r²SCAN run on AlGa₄As₃N₂ (space group C2) (remark: doubtful) finished: static permittivity = 13.9